compound  symmetry  method  remark  energy of mixing from YSc3GaN5 and YSc3AlN5 in the Imm2 structure [meV/atom]
Y2Sc6AlGaN10  C2  HSE06  doubtful: the cell and its end members may not have kept one structure  -1.870